cubic calcium (111)/hexagonal SrIn₂P₂ (0001) interface | r2SCAN+rVV10 | shortest distance across: 3.24 Å | interface dipole: -1.26 eV
cubic aluminum arsenide (100)/cubic carbon (100) interface | r2SCAN+rVV10 | shortest distance across: 1.92 Å
R-3m PdCoO2(0001) on Fmmm Cs2P3(001) | r2SCAN+rVV10 | shortest distance across: 2.80 Å | interface dipole: 6.39 eV
tetragonal magnesium silicon arsenide (101)/orthorhombic Sr₂In₂O₅ (100) interface | r2SCAN+rVV10 | shortest distance across: 1.89 Å
cubic HfW₂ (111)/orthorhombic iron diselenide (010) interface | r2SCAN+rVV10 | shortest distance across: 2.43 Å | interface dipole: -1.18 eV
hexagonal LaGa₂ (101̄1)/β-SiB₃ (010) interface | r2SCAN+rVV10 | shortest distance across: 2.20 Å | interface dipole: -1.54 eV
orthorhombic Cu₃Sn (100)/C54 RuAl₂ (001) interface | r2SCAN+rVV10 | shortest distance across: 2.54 Å | interface dipole: 0.16 eV
CsCl-type TbMg (110)/tetragonal silver gallium sulfide (101) interface | r2SCAN+rVV10 | shortest distance across: 2.55 Å | interface dipole: -1.00 eV
hexagonal niobium nitride (101̄0)/orthorhombic barium zinc fluoride (010) interface | r2SCAN+rVV10 | shortest distance across: 2.43 Å | interface dipole: 0.96 eV
B2 NdHg (100)/cubic manganese sulfide (100) interface | r2SCAN+rVV10 | shortest distance across: 2.77 Å | interface dipole: -0.22 eV
cubic YPd₃ (110)/tetragonal silver indium sulfide (110) interface | r2SCAN+rVV10 | shortest distance across: 2.62 Å | interface dipole: -1.78 eV
hexagonal AuSn (0001)/orthorhombic cesium peroxide (010) interface | r2SCAN+rVV10 | shortest distance across: 2.22 Å | interface dipole: 2.32 eV